Compound, Symmetry, Case, experiment, Method, Remark, Result
Cl1 Er1 H1, "R-3m, no. 166", electrons as charge carriers, -, hybrid DFT (HSE06), -, Seebeck coefficient at 600 K and a carrier concentration of 1e+18 cm⁻³ -30 uV/K; Seebeck coefficient at 600 K and a carrier concentration of 1e+19 cm⁻³ -31 uV/K; Seebeck coefficient at 600 K and a carrier concentration of 1e+20 cm⁻³ -33 uV/K; Seebeck coefficient at 600 K and a carrier concentration of 1e+21 cm⁻³ -38 uV/K
CoCO3, Pnma, at 600 K, -, r²SCAN+U, -, frequency ω at which the normalized cumulative κ_L of 100 nm grains reaches 50% 98 1/cm; frequency ω at which the normalized cumulative κ_L of 100 nm grains reaches 90% 247 1/cm
hexagonal BaAl2O4, P63, at 300 K, -, DFT (r2SCAN), -, cubic anharmonicity of the forces at classical thermal amplitudes as a percentage of the harmonic term 15; percentage share of four-phonon interactions in the scattering of heat-conducting phonons 17; percentage of lattice thermal conductivity from wave-like tunnelling 67
Ca2Ge7O16, P-4b2, -, -, DFT (r2SCAN), -, vibrational Helmholtz energy A_vib at 50 K 78 meV atom⁻¹; vibrational Helmholtz energy A_vib at 100 K 76 meV atom⁻¹; vibrational Helmholtz energy A_vib at 200 K 69 meV atom⁻¹; vibrational Helmholtz energy A_vib at 298 K 55 meV atom⁻¹; vibrational Helmholtz energy A_vib at 600 K -21 meV atom⁻¹; vibrational Helmholtz energy A_vib at 1000 K -177 meV atom⁻¹
Bi1 In3 O8 Sr2, "R3m, no. 160", -, -, DFT (r2SCAN), signs depend on the cell's orientation, piezoelectric charge coefficient d15 4.3 pC/N; piezoelectric charge coefficient d22 -7.5 pC/N; piezoelectric charge coefficient d31 1.1 pC/N; piezoelectric charge coefficient d33 -6.8 pC/N
YCu2F6, C2/m, -, -, DFT (r2SCAN), -, average phonon wavenumber 227 1/cm; Debye temperature Θ_D based on the mean phonon frequency ⟨ω⟩ 436 K; maximum phonon gap 0 1/cm; E_ZPE 42.3 meV atom⁻¹; constant-volume specific heat capacity at 298 K 0.604 J g⁻¹ K⁻¹
Ag2 S4 Si1 Sn1, "Pmn21, no. 31", -, -, DFT (r2SCAN), signs depend on the cell's orientation, ionic contribution to the electro-optic coefficient r51 3.83 pm/V; ionic contribution to the electro-optic coefficient r13 0.90 pm/V; ionic contribution to the electro-optic coefficient r42 0.88 pm/V; ionic contribution to the electro-optic coefficient r23 0.17 pm/V; ionic contribution to the electro-optic coefficient r33 1.61 pm/V
O6 Sc2 W1, "P321, no. 150", at 600 K, -, DFT (r2SCAN), -, cubic anharmonicity of the forces at classical thermal amplitudes as a percentage of the harmonic term 21; percentage share of four-phonon interactions in the scattering of heat-conducting phonons 10; percentage of lattice thermal conductivity from wave-like tunnelling 37
Al2 Te6 Zn3, "R3, no. 146", -, -, r²SCAN+rVV10 and r²SCAN, -, centre wavenumber of the strongest Raman band 100 1/cm; percentage share of the strongest Raman line in the spectrum's area 51; scattering efficiency of the strongest Raman line 2000 ×10⁻⁹ per cm per sr; sum of the scattering efficiencies of all Raman lines 4000 ×10⁻⁹ per cm per sr; average ion-clamped dielectric constant 7.38
Hf3N4, Fd-3m, -, "Hf3N4 (cubic (c-Hf3N4), I-43d): density = 13.06 g/cm³", DFT (r2SCAN), -, energy above the ground-state hull 17 meV atom⁻¹; cohesive energy of the solid 7.32 eV atom⁻¹; mass density 10.63 g/cm3; heat of formation with spin-orbit effects included -1.854 eV atom⁻¹
As2 Ca1 Mg1 Sr1, "Cmc21, no. 36", -, -, r²SCAN+rVV10 and r²SCAN, signs depend on the cell's orientation, piezo constant e15 0.05 C/m²; piezo constant e24 0.21 C/m²; piezo constant e31 -0.15 C/m²; piezo constant e32 0.58 C/m²; piezo constant e33 -0.83 C/m²
Be1 Cu2 Ge1 S4, "I-42m, no. 121", -, -, DFT (r2SCAN), -, wavenumber ν̃ of the most intense IR line 459 1/cm; intensity of the strongest IR band 1228 km/mol; ΣI_IR 2534 km/mol; frequency of the highest polar LO mode 561 1/cm